Crystal; System; Method; Ge-Ge distance (bond to the leaving group) [Å]; Magnitude of the imaginary frequency [cm-1]; Ge-O distance (forming bond) [Å]; Angle between the forming bond and the bond to the leaving group [degrees]
first transition state in the aqueous cleavage of the Ge-Ge bond of Ge(OGeH3)2(GeH3)-GeH3 (a cluster model of germanium under its native oxide) by OH⁻; "3 further explicit waters, etchant at 1 mol/L, associative path; at this point: Ge-O forms"; B3LYP-D4/C-PCM; 2.450; 82; 3.298; 73